DFT results

- K3SbO4 [P2/c]: r²SCAN shifted to the HSE06 gap onset of direct absorption at 1 per μm 4.12 eV, calculated onset above band gap 0.40 eV, onset of direct absorption at 10 per μm 4.93 eV, direct absorption at 589 nm 0.00 per μm, efficiency of an ideal solar cell 0.5 μm thick by direct absorption 0.0 %
- trigonal Ga$_{2}$Pt$_{3}$PdLa$_{2}$ [P3m1, no. 156]: r²SCAN wavelength (dip in reflectance) 570 nm, reflectance (dip in reflectance) 40 %
- tetragonal AlZn$_{2}$Fe [I4/mmm, no. 139]: r²SCAN volume 13.1 Å³/atom
- orthorhombic Zn$_{4}$Y$_{2}$CaSi$_{4}$ [Immm, no. 71]: r²SCAN volume 18.6 Å³/atom
- Y6SiTe5 [C2/m]: r²SCAN+rVV10 permittivity at 633 nm (ε1) 4.5, permittivity at 633 nm (ε2) 4.5
- triclinic GaAu$_{4}$Cu$_{5}$ [P$\bar{1}$, no. 2]: r²SCAN elastic constant (C11) 198 GPa, elastic constant (C12) 117 GPa, elastic constant (C13) 128 GPa, elastic constant (C22) 210 GPa, elastic constant (C23) 129 GPa, elastic constant (C33) 200 GPa
- RbThS2F [P21/m]: HSE calculated band gap 3.93 eV
- monoclinic AuPtBa$_{4}$ [C2/c, no. 15]: r²SCAN+rVV10 mean Bader charge (Ba) 0.82 e, mean Bader charge (Pt) -1.79 e, mean Bader charge (Au) -1.49 e
- tetragonal BiCeOS$_{2}$ [P4/nmm, no. 129]: r²SCAN+rVV10 states at the Fermi level per eV per atom of its element (Ce 5d) 0.046, states at the Fermi level per eV per atom of its element (Ce 4f) 3.01, states at the Fermi level per eV per atom of its element (Bi 6s) 0.006, states at the Fermi level per eV per atom of its element (Bi 6p) 0.41, states at the Fermi level per eV per atom of its element (O 2p) 0.037, states at the Fermi level per eV per atom of its element (S 3p) 0.032
- BaV2O6 [P21/c]: r²SCAN electron effective mass 2.70 m_e
- Rh2DyGe2 [I4/mmm]: r²SCAN mean Bader charge (Dy) 1.68 e, mean Bader charge (Rh) -0.68 e, mean Bader charge (Ge) -0.16 e
- cubic NiFeTi$_{4}$ [F$\bar{4}$3m, no. 216]: r²SCAN with spin–orbit coupling orbital moments (spins along a, Fe) 0.034 μB
- trigonal Sn$_{6}$CuTi$_{10}$ [P$\bar{3}$1m, no. 162]: r²SCAN volume 18.6 Å³/atom
- monoclinic C$_{17}$H$_{10}$BrNO$_{4}$ [P2$_{1}$, no. 4]: r²SCAN+rVV10 electrons per atom (filled shells, C 2p) 2.7, band centre from the valence band top (filled shells, C 2p) -4.68 eV, electrons per atom (filled shells, H 1s) 0.7, band centre from the valence band top (filled shells, H 1s) -5.66 eV, electrons per atom (filled shells, O 2p) 4.4, band centre from the valence band top (filled shells, O 2p) -3.55 eV
- orthorhombic Al$_{6}$Re [Cmcm, no. 63]: r²SCAN elastic constant (C11) 270 GPa, elastic constant (C12) 50.1 GPa, elastic constant (C13) 66.2 GPa, elastic constant (C22) 243 GPa, elastic constant (C23) 71.6 GPa, elastic constant (C33) 213 GPa
- rhombohedral RbClF$_{6}$ [R$\bar{3}$, no. 148]: r²SCAN electron effective mass 7.30 m_e
- rhombohedral AmFr$_{2}$Te$_{3}$O$_{12}$ [R$\bar{3}$m, no. 166]: r²SCAN electron density of states mass 5.8 m_e, effective density of conduction states at 300 K 3.5e+20 per cm³, distance to the next conduction band of its spin 0.02 eV, hole mass 13 m_e, hole density of states mass 8.3 m_e, effective density of valence states at 300 K 6e+20 per cm³
- TiVMnFe [P4mm]: r²SCAN interband ε2 (0.5 eV) 51, interband ε2 (0.75 eV) 46, interband ε2 (1 eV) 31, interband ε2 (1.25 eV) 26, interband ε2 (1.5 eV) 23, interband ε2 (2 eV) 18
- tetragonal HfRb$_{2}$I$_{2}$Cl$_{4}$ [I4/mmm, no. 139]: r²SCAN+rVV10 electron effective mass 1.60 m_e
- perovskite CrSmO$_{3}$: r²SCAN+U shear modulus 102 GPa, Young's modulus 261 GPa, Poisson ratio 0.28, density 7.34 g/cm³, hydrostatic bulk modulus 200 GPa, universal anisotropy index 0.23 [observed: density = 7.352 g/cm³ (perovskite, from unit-cell volume)]
- tetragonal AlIr$_{4}$Y$_{2}$Ge$_{3}$ [P$\bar{4}$m2, no. 115]: r²SCAN states at the Fermi level 0.60 per eV per atom
- tetragonal EuFr$_{2}$F$_{4}$ [I4/mmm, no. 139]: r²SCAN colour CIELAB (L*) 29, colour CIELAB (a*) -8, colour CIELAB (b*) 4, colour CIELAB (C*) 9
- monoclinic AcLaRb$_{2}$Se$_{4}$ [P2/m, no. 10]: r²SCAN+rVV10 electron density of states mass 1.0 m_e, effective density of conduction states at 300 K 2.6e+19 per cm³, distance to the next conduction band 0.03 eV, hole mass 1.3 m_e, hole density of states mass 2.3 m_e, effective density of valence states at 300 K 8.6e+19 per cm³
- YAg3Zn2 [P63/mmc]: r²SCAN states at the Fermi level per eV per atom of its element (Y 4d) 1.05, states at the Fermi level per eV per atom of its element (Ag 4d) 0.045, states at the Fermi level per eV per atom of its element (Zn 3d) 0.008
- monoclinic C$_{15}$H$_{17}$NO$_{2}$ [P2$_{1}$, no. 4]: r²SCAN+rVV10 formation energy -0.14 eV/atom
- cubic Mn$_{2}$La$_{2}$O$_{7}$ [Fd$\bar{3}$m, no. 227]: r²SCAN+U shifted to the HSE06 gap refractive index at long wavelengths 2.51, electronic permittivity 6.32, refractive index at 589 nm 2.88, onset of direct absorption at 1 per μm 2.14 eV, calculated onset above band gap 0.09 eV, onset of direct absorption at 10 per μm 2.59 eV
- SrCo3Ga2 [P6/mmm]: r²SCAN volume 16.2 Å³/atom
- triclinic C$_{12}$H$_{17}$AlK$_{4}$O$_{18}$ [P$\bar{1}$, no. 2]: HSE calculated band gap 6.18 eV
- C14H17Cl3CuN2O2 [P-1]: r²SCAN+rVV10 volume 10.6 Å³/atom
- TaVMo2B4 [Amm2]: r²SCAN electrons per atom (filled shells, Ta 5d) 3.9, band centre from the Fermi level (filled shells, Ta 5d) -3.94 eV, electrons per atom (filled shells, V 3d) 3.8, band centre from the Fermi level (filled shells, V 3d) -2.66 eV, electrons per atom (filled shells, Mo 4d) 5.2, band centre from the Fermi level (filled shells, Mo 4d) -3.66 eV
- monoclinic Pt$_{6}$Pd$_{5}$Hf [P2/m, no. 10]: r²SCAN elastic constant (C46) -22.0 GPa
- rhombohedral NpPb$_{2}$SrO$_{6}$ [R3, no. 146]: r²SCAN electron density of states mass 18 m_e, effective density of conduction states at 300 K 1.9e+21 per cm³, distance to the next conduction band of its spin 0.00 eV, distance to the conduction bottom of the other spin 0.10 eV, hole density of states mass 18 m_e, effective density of valence states at 300 K 1.9e+21 per cm³